Crystal  Space group  Theory  Occupation n_2p per O atom  Occupied O 2p band centre relative to the VBM [eV]
gallium metaphosphate  Cc  r2SCAN  5.0  -2.90